According to a dielectric-dependent hybrid+SOC, the BiScO3/PbZrO3 heterojunction, strained to LaInO3 (001) (remark: this method failed a lab check: barrier for electrons) has an electron barrier from the first layer into the second of 0.342 eV.

According to r2SCAN+rVV10, the CuAu3(110)/LaTaO4(100) interface (remark: this method failed a lab check: work of separation) has a work of separation of 1.14 J/m².

According to r2SCAN+rVV10 with HSE06 band edges, single-layer SnSe2/NbC(100) (remark: this method failed a lab check: a barrier's change between two contacts, against spectra) has an electron barrier of -0.0651 eV and a hole barrier of 1.50 eV.

According to r2SCAN+rVV10, the PrOI(001)/CuGaSe2(110) interface has a work of separation of 0.211 J/m², a shortest distance across of 3.70 Å and an interface dipole of -0.120 eV.